DFT results

Calculations on an O atom (in C4MoO4; bonded to C; O-C 1.14 Å; one of 2 alike) of reacted Mo(CO)6 (split into C4MoO4 (on Ir) and 2 × CO (on Ir)) on clean Ir(111) surface (θ = 0.98 nm⁻²) with r2SCAN ΔSCF on r2SCAN+rVV10 geometries (remark: not checked against measurements; other products may be lower) yield a core-level O 1s binding-energy shift (relative to O bonded to C in gaseous hexacarbonylmolybdenum, after adding the adsorbate-free surface's work function) of -2.25 eV, an initial-state part of the O 1s shift (relative to O bonded to C in gaseous hexacarbonylmolybdenum, after adding the adsorbate-free surface's work function) of 0.04 eV and a final-state (screening) part of the O 1s shift (relative to O bonded to C in gaseous hexacarbonylmolybdenum, after adding the adsorbate-free surface's work function) of -2.29 eV.
With PBEsol ΔSCF on r2SCAN geometries, we obtain for a complex of a substitutional B impurity at the C site and the O interstitial in 4H-SiC (P6₃mc, #186) (4H polytype, charge -1, on the C site with 4 Si at 1.89 Å, atom: O with 1 B at 1.43 Å and 2 Si at 1.58 to 2.09 Å, part of the defect) (remark: such values missed their lab check; less sure, as charge may have moved towards the hole) a core-level O 1s binding-energy shift (relative to O on C's site at charge +2) of -3.14 eV.